r2SCAN meta-GGA run on PtGa24B7N32 (P1) finished: heat of formation = -0.5 eV per atom